DFT results

Al₆P₃AsSb₂ (P3m1), uniaxially strained by +1% along [0001]
functional: GGA-PBEsol
energy relative to the unstrained cell: 0.914 meV/atom
uniaxial stress, positive in tension: 1.286 GPa

ZnSiN2 (I-42d), +1% biaxial strain in the (110) plane
functional: GGA-PBEsol
energy relative to the unstrained cell: 2.761 meV/atom
mean in-plane stress, positive in tension: 4.290 GPa

dihafnium sulfide (P6₃/mmc), (101̄0) biaxial strain, ε∥ = +2.4%, ε⊥ = 0
functional: r²SCAN
energy relative to the unstrained cell: 22.69 meV/atom
mean in-plane stress, positive in tension: 7.336 GPa

half-Heusler ScRhTe, (001) biaxial strain, ε∥ = +2.25%, ε⊥ = 0
functional: rev-vdW-DF2
energy relative to the unstrained cell: 15.62 meV/atom
mean in-plane stress, positive in tension: 4.989 GPa

CuNbO₃ (C2/m), (100) plane strained biaxially by -3%
functional: r²SCAN
energy relative to the unstrained cell: 7.101 meV/atom
mean in-plane stress, positive in tension: -2.840 GPa

YScAl₂N₄ (P2/m), (001) plane strained biaxially by +1.2%
functional: GGA-PBEsol
energy relative to the unstrained cell: 4.537 meV/atom
mean in-plane stress, positive in tension: 5.829 GPa

GdCuMnGe₂ (I4̄m2), (100) biaxial strain, ε∥ = -3.6%, ε⊥ = 0
functional: SevenNet-l3i5 (machine-learned potential)
energy relative to the unstrained cell: 26.03 meV/atom
mean in-plane stress, positive in tension: -7.412 GPa

Cu₂SnTe₃ (Imm2), (010) plane strained biaxially by +1%
functional: PET-OMAD-S (machine-learned potential)
energy relative to the unstrained cell: 1.540 meV/atom
mean in-plane stress, positive in tension: 0.863 GPa

hexagonal zinc sulfide, (101̄0) plane strained biaxially by +2%
functional: GGA-PBEsol
energy relative to the unstrained cell: 5.661 meV/atom
mean in-plane stress, positive in tension: 2.715 GPa

LaBi₂O₄Br (P4/mmm), uniaxially strained by -1.6% along [100]
functional: GGA-PBEsol
energy relative to the unstrained cell: 1.690 meV/atom
uniaxial stress, positive in tension: -1.861 GPa

CsPbTlCl6 (P312), -1% biaxial strain in the (11-20) plane
functional: mBEEF
energy relative to the unstrained cell: 0.379 meV/atom
mean in-plane stress, positive in tension: -0.095 GPa

silver zinc phosphate (I4̄), (001) plane strained biaxially by -0.8%
functional: MS0
energy relative to the unstrained cell: 0.473 meV/atom
mean in-plane stress, positive in tension: -0.500 GPa

K₂TaNbO₆ (Imm2), (010) plane strained biaxially by -1%
functional: GGA-PBEsol
remark: doubtful: the cell's symmetry or starting geometry may have kept it from a lower structure
energy relative to the unstrained cell: 2.638 meV/atom

RbLaSnBr₆ (P312), (112̄0) biaxial strain, ε∥ = +2%, ε⊥ = 0
functional: PET-OMat-S (machine-learned potential)
energy relative to the unstrained cell: 2.091 meV/atom
mean in-plane stress, positive in tension: 0.363 GPa

CsCaP (P4/nmm), +1% biaxial strain in the (001) plane
functional: r²SCAN
energy relative to the unstrained cell: 0.993 meV/atom
mean in-plane stress, positive in tension: 0.452 GPa

yttrium pentaphosphide (P2₁/m), +1.6% uniaxial deformation along [010], cell otherwise fixed
functional: GGA-PBEsol
energy relative to the unstrained cell: 2.628 meV/atom
uniaxial stress, positive in tension: 2.669 GPa

CsKAg₂ZrS₄ (P2), (010) biaxial strain, ε∥ = +2.4%, ε⊥ = 0
functional: GGA-PBEsol
energy relative to the unstrained cell: 5.712 meV/atom
mean in-plane stress, positive in tension: 1.326 GPa

Cu₂CdHfSe₂Te₂ (Fmm2), (001) plane strained biaxially by +1%
functional: SevenNet-0 (machine-learned potential)
energy relative to the unstrained cell: 0.620 meV/atom
mean in-plane stress, positive in tension: 0.353 GPa

Ba₄SeS₂Te (Pmmm), uniaxially strained by +1% along [001]
functional: N12
energy relative to the unstrained cell: 0.468 meV/atom
uniaxial stress, positive in tension: 0.483 GPa

MgTiRuIr (F-43m), -2% biaxial strain in the (111) plane
functional: PET-MAD-S 1.6 (machine-learned potential)
energy relative to the unstrained cell: 11.25 meV/atom
mean in-plane stress, positive in tension: -6.354 GPa

c-boron arsenide, under +1.12% shear between [110] and [001]
functional: GGA-PBEsol
energy relative to the unstrained cell: 0.796 meV/atom
shear stress: 1.680 GPa

B₃NP₂ (Imm2), +3% uniaxial deformation along [010], cell otherwise fixed
functional: GGA-PBEsol
energy relative to the unstrained cell: 12.84 meV/atom
uniaxial stress, positive in tension: 14.09 GPa

Ba₂La₄SO₇ (R3m), (0001) plane strained biaxially by +4.5%
functional: r²SCAN
energy relative to the unstrained cell: 38.28 meV/atom
mean in-plane stress, positive in tension: 5.980 GPa

Cu2TeBr6 (R-3), +1.2% uniaxial strain along [1-100]
functional: rev-vdW-DF2
energy relative to the unstrained cell: 0.370 meV/atom
uniaxial stress, positive in tension: 0.349 GPa

wurtsalt ZnZrN₂ (P3m1), (0001) biaxial strain, ε∥ = +3%, ε⊥ = 0
functional: GGA-PBEsol
energy relative to the unstrained cell: 30.19 meV/atom
mean in-plane stress, positive in tension: 13.09 GPa

CuPN2 (I-42d), -2.4% biaxial strain in the (110) plane
functional: LDA
energy relative to the unstrained cell: 16.00 meV/atom
mean in-plane stress, positive in tension: -11.73 GPa

silicon carbide (P4₂/mnm), (001) plane strained biaxially by -1.6%
functional: MACE-MPA-0 (machine-learned potential)
energy relative to the unstrained cell: 8.012 meV/atom
mean in-plane stress, positive in tension: -7.370 GPa

bismuth sulfide (R3̄c), +1.6% uniaxial deformation along [0001], cell otherwise fixed
functional: GGA-PBEsol
energy relative to the unstrained cell: 1.374 meV/atom
uniaxial stress, positive in tension: 1.010 GPa

TiPtAl (P6₃/mmc), uniaxially strained by -1.2% along [112̄0]
functional: EAM (force field)
energy relative to the unstrained cell: 0.681 meV/atom
uniaxial stress, positive in tension: -1.071 GPa

MgCaO₂ (R3̄m), (0001) biaxial strain, ε∥ = -2.4%, ε⊥ = 0
functional: r2SCAN+D3(BJ)
energy relative to the unstrained cell: 14.60 meV/atom
mean in-plane stress, positive in tension: -9.050 GPa

AlIn3NP3 (Cm), +1.2% shear strain between [100] and [010]
functional: r²SCAN
energy relative to the unstrained cell: 0.309 meV/atom
shear stress: 0.387 GPa

AgSnSb (F4̄3m), uniaxially strained by +1.5% along [001]
functional: HSE
energy relative to the unstrained cell: 0.928 meV/atom
uniaxial stress, positive in tension: 0.738 GPa